PBEsol+SOC gives CrFe2Ni [P4/mmm, tetragonal] (under 2.5 GPa) (remark: doubtful) a density of states within about 0.2 eV of the Fermi level of 0.583 states/eV per atom, a largest spin moment on one atom of 2.331 μB and a largest orbital moment on one atom, in size of 0.052 μB.
r2SCAN predicts that CaHf2O6Pb [Imm2, orthorhombic] ((100)-plane biaxial strain: +1%) has a volume of 14 Å³/atom.